Computed values

Compound; Symmetry; Case; Functional; Remark; Result
rutile (TiO₂); -; Ag_{Ti} center, charge 0, spin 1/2, about D2h symmetry, nucleus: Ti with 6 O at 1.90 to 2.01 Å, 3.6 Å from the atom with the most spin, mean of 4 alike; r2SCAN on HSE06 geometries; "not checked against measurements; this charge is never the stable one"; ⁴⁷Ti QCC -24.6 MHz
tetragonal TiSrO₃; -; Ru_{Ti} center, charge +1, spin 3/2, about C1 symmetry, nucleus: Ti with 6 O at 1.87 to 2.04 Å, 3.93 Å from the atom with the most spin, mean of 3 alike; HSE06; "not checked against measurements; some of the distortion may be the host's own"; "⁴⁷Ti QCC 10.4 MHz; asymmetry parameter η 0.55"
4H-SiC; P63mc; Ti on Si's site next to interstitial H, 4H polytype, charge 0, spin 1/2, on the quasi-cubic site of Si, about Cs symmetry, nucleus: Ti with 1 H at 1.78 Å and 5 C at 1.98 to 2.55 Å, part of the defect and with the most spin; r2SCAN on HSE06 geometries; "not checked against measurements; this charge is never the stable one"; ⁴⁷Ti QCC 59.3 MHz